Calculated properties

compound; symmetry; system; theory; energy of formation [eV/atom]
HfTe3; P21/m; -; rev-vdW-DF2; -0.62
orthorhombic GaCo2BiO5; Cmcm; -; r2SCAN+U+rVV10; -1.47
tetragonal AlCa2Li9NF13; I4/mmm; -; r²SCAN; -3.24
trigonal AlScMnSe4; P3m1; -; r2SCAN+rVV10; -1.25
monoclinic RuCu2O3; C2/m; -; r²SCAN; -0.77
rhombohedral AlCo4Mn2Si; R-3m; -; r²SCAN; -0.44
monoclinic Zn2Mg3O5; C2/m; -; r²SCAN; -2.38
monoclinic GaC3N5; P21/c; -; r2SCAN+rVV10; -0.08
SrLa2Al2SiO9; I4/mmm; -; HSE; -3.27
rhombohedral BiIn3; R-3; no spin; r2SCAN+rVV10; 0.01
V3In2Sn5; C2/m; -; r²SCAN; -0.05
trigonal Sn3CrP4; P3; -; r2SCAN+rVV10; -0.02